{"compound": "Rb2PbNpO6", "space_group": "Fm-3m, #225", "method": "DFT (r2SCAN)", "nearest neighbours (Np–O) [Å]": 2.06, "nearest neighbours (Pb–O) [Å]": 2.20, "nearest neighbours (Rb–O) [Å]": 3.01}
{"compound": "Ti2RuRh", "space_group": "Fm-3m", "method": "DFT (r2SCAN)", "permittivity at 633 nm (ε1)": 10, "permittivity at 633 nm (ε2)": 20}